Calculations on a neutral Ta vacancy (next to 3 C and 3 N) in Ta4WC2N3 (space group Cm) (30-atom cell) with HSE yield an average DOS within approximately ±0.4 eV of the Fermi level of 0.216 states/eV per atom.
With DFT-LDA, we obtain for a neutral Ta interstitial in Y2TaNbSi2 (space group P-4m2) (24-atom cell) an average DOS within approximately ±0.4 eV of the Fermi level of 0.668 states/eV per atom.
With r²SCAN, we obtain for a neutral interstitial F atom (F$_{\mathrm{i}}$) in barium osmium iron oxide (BaOsFeO$_{6}$) (space group P312) (27-atom simulation cell) (remark: doubtful: the cells may be in different spin or electronic states, so their differences needn't come from the stated change) an average DOS within approximately ±0.4 eV of the Fermi level of 0.207 states/eV per atom, a spin polarization P close to the Fermi level of -51.78 % and a M$_{tot}$ per cell of 3.002 μB.
Calculations on a neutral vacancy on the Ca sublattice (VCa) in Ca-Y-Zn compound CaYZn$_{4}$ (space group Immm) (24-atom simulation cell) with HSE yield an average DOS within approximately ±0.4 eV of the Fermi level of 0.535 states/eV per atom.
With BEEF-vdW, we obtain for the La-Ir-Ni compound La$_{2}$Ir$_{2}$Ni (space group C2/m) an average DOS within approximately ±0.4 eV of the Fermi level of 0.660 states/eV per atom.
Calculations on substitutional Li (LiSb) in rhombohedral elemental antimony (space group R$\bar{3}$m) (1 of 32 replaced) with GGA-PBEsol yield an average DOS within approximately ±0.4 eV of the Fermi level of 0.318 states/eV per atom.
With BEEF-vdW, we obtain for magnesium lanthanum yttrium oxide (MgLa$_{2}$YO) (space group P4/mmm) an average DOS within approximately ±0.4 eV of the Fermi level of 0.912 states/eV per atom.
Calculations on a neutral vacancy on the Sc sublattice (VSc) in Sc-Pt compound ScPt$_{7}$ (space group Fm$\bar{3}$m) (32-atom simulation cell) with GGA-PBEsol yield an average DOS within approximately ±0.4 eV of the Fermi level of 1.000 states/eV per atom.
With r2SCAN+SOC, we obtain for the Ta-Nb-Pd-Ag compound TaNbPd$_{10}$Ag$_{4}$ (space group Cmmm) an average DOS within approximately ±0.4 eV of the Fermi level of 0.424 states/eV per atom.
With HSE, we obtain for a Mn dopant on a Cu site (MnCu) in Ta-Cu-Ga compound Ta$_{4}$CuGa (space group I422) (1 of 4 replaced) an average DOS within approximately ±0.4 eV of the Fermi level of 0.542 states/eV per atom.
With r2SCAN+SOC, we obtain for a neutral Zr-on-Al antisite in ZrAgAl (space group P31m) (27-atom cell) an average DOS within approximately ±0.4 eV of the Fermi level of 0.677 states/eV per atom.
With r²SCAN, we obtain for a Zn dopant on a Co site (ZnCo) (6-fold site) in Co-Al compound Co$_{2}$Al$_{5}$ (space group P6$_{3}$/mmc) (1 of 8 replaced) an average DOS within approximately ±0.4 eV of the Fermi level of 0.306 states/eV per atom.
Calculations on titanium iridium oxide (Ti$_{3}$IrO) (space group I4/mcm) with optPBE-vdW yield an average DOS within approximately ±0.4 eV of the Fermi level of 0.837 states/eV per atom.
Calculations on the Ta-Rh compound Ta$_{8}$Rh (space group I4/mmm) with HSE12s yield an average DOS within approximately ±0.4 eV of the Fermi level of 0.773 states/eV per atom.
With OFR2, we obtain for a neutral interstitial O atom (O$_{\mathrm{i}}$) in vanadium nickel germanide (VNi$_{14}$Ge) (space group P4/mmm) (32-atom simulation cell) an average DOS within approximately ±0.4 eV of the Fermi level of 1.244 states/eV per atom, a spin polarization P close to the Fermi level of -38.81 %, a M$_{tot}$ per cell of 8.733 μB and a largest local spin magnetic moment μ$_{spin}$ of 0.575 μB.
Calculations on an As dopant on a Sn site (AsSn) (site 2 of 2) in Cu-Au-Sn compound Cu$_{5}$AuSn$_{2}$ (space group Amm2) (25% As doping) with r²SCAN yield an average DOS within approximately ±0.4 eV of the Fermi level of 0.272 states/eV per atom.
Calculations on a neutral Mg interstitial in Sr2MgIr4Sb3 (space group P-4m2) (30-atom cell) with HSE yield an average DOS within approximately ±0.4 eV of the Fermi level of 0.308 states/eV per atom.
With GGA-PBEsol, we obtain for a neutral Al vacancy (next to 9 Al and 3 Cu) in CoCu2Al3 (space group P3m1) (54-atom cell) an average DOS within approximately ±0.4 eV of the Fermi level of 0.489 states/eV per atom, a spin polarization P close to the Fermi level of -13.95 %, a M$_{tot}$ per cell of 4.94 μB and a largest local spin magnetic moment μ$_{spin}$ of 0.625 μB.
With r2SCAN+D3(BJ)-ATM, we obtain for a Sr dopant on a La site (SrLa) in lanthanum scandium carbide (LaScC) (space group Pmmn) (1 of 12 replaced) an average DOS within approximately ±0.4 eV of the Fermi level of 0.770 states/eV per atom.
Calculations on a Sb dopant on an As site (Sb$_{\mathrm{As}}$) (site 2 of 3) in lanthanum vanadium rhodium arsenide (La$_{2}$VRh$_{3}$As$_{4}$) (space group C222) (1 of 12 replaced) with r2SCAN+rVV10 yield an average DOS within approximately ±0.4 eV of the Fermi level of 0.463 states/eV per atom, a spin polarization P close to the Fermi level of 9.24 %, a M$_{tot}$ per cell of 6.728 μB and a largest local spin magnetic moment μ$_{spin}$ of 2.211 μB.
Calculations on a neutral C self-interstitial (C$_{\mathrm{i}}$) in Ti$_{2}$NbC$_{2}$N (space group I4mm) (30-atom simulation cell) with r2SCAN+SOC yield an average DOS within approximately ±0.4 eV of the Fermi level of 0.332 states/eV per atom.
Calculations on an Al dopant on a Ge site (AlGe) in LaRh$_{6}$Ge$_{3}$As (space group P$\bar{6}$m2) (1 of 9 replaced) with r²SCAN yield an average DOS within approximately ±0.4 eV of the Fermi level of 0.376 states/eV per atom.
Calculations on Na substituting for Ca in Ca2PtAu (space group Fm-3m) (1 in 16) with GGA-PBEsol yield an average DOS within approximately ±0.4 eV of the Fermi level of 0.417 states/eV per atom.
With GGA-PBEsol, we obtain for a neutral Zn self-interstitial (Zn$_{\mathrm{i}}$) in Mg$_{3}$Y$_{3}$AgCuZn (space group P$\bar{6}$) (27-atom simulation cell) (remark: doubtful: a label or description may not fit the structure that was computed) an average DOS within approximately ±0.4 eV of the Fermi level of 0.740 states/eV per atom.
Calculations on the Hf-Cu-Sn compound HfCuSn (space group P6$_{3}$mc) with r2SCAN-L yield an average DOS within approximately ±0.4 eV of the Fermi level of 0.366 states/eV per atom.
Calculations on a Na dopant on a Mg site (NaMg) in magnesium gold bismuth telluride (MgAuBiTe$_{3}$) (space group P2$_{1}$/m) (1 of 4 replaced) with PBEsol+D3(BJ) yield an average DOS within approximately ±0.4 eV of the Fermi level of 0.122 states/eV per atom.
With HSE03, we obtain for an In dopant on a Si site (InSi) in D88 Zr$_{5}$Si$_{3}$ (1 of 12 replaced) an average DOS within approximately ±0.4 eV of the Fermi level of 0.417 states/eV per atom.
Calculations on Ti$_{8}$Al$_{2}$C$_{3}$N$_{3}$ (space group P$\bar{3}$m1) with HSE yield an average DOS within approximately ±0.4 eV of the Fermi level of 0.246 states/eV per atom.
With DFT-LDA, we obtain for In$_{7}$GeN$_{6}$As$_{2}$ (space group Pmm2) (distant pair) an average DOS within approximately ±0.4 eV of the Fermi level of 0.121 states/eV per atom.
With SCAN, we obtain for Ca$_{6}$CuPdGa$_{6}$Sn$_{4}$ (space group P$\bar{6}$2m) an average DOS within approximately ±0.4 eV of the Fermi level of 0.305 states/eV per atom.
With r2SCAN+D3(BJ), we obtain for a Sc dopant on a Ta site (ScTa) (next to 3 S and 3 Se) in Hf$_{2}$Ta$_{2}$SSe$_{7}$ (space group P3m1) (1 of 6 replaced) an average DOS within approximately ±0.4 eV of the Fermi level of 0.318 states/eV per atom.
With HSE, we obtain for the Au-Cu-Zn compound Au$_{2}$Cu$_{3}$Zn$_{3}$ (space group Pmmm) an average DOS within approximately ±0.4 eV of the Fermi level of 0.218 states/eV per atom.